First-principles data

Q: What does r²SCAN on HSE06 geometries give for Liᵢ-La_Hf in monoclinic HfO₂ (charge +2, spin 1, about C1 symmetry, nucleus: Hf with 7 O at 2.04 to 2.20 Å and 1 Li at 2.51 Å, 2.08 Å from the atom with the most spin) (remark: the isotropic part lacks core polarization)?
A: The A_iso(¹⁷⁷Hf) is -11.0 MHz and the ¹⁷⁷Hf anisotropic hyperfine parameter b (A∥ = a + 2b) is 0.33 MHz.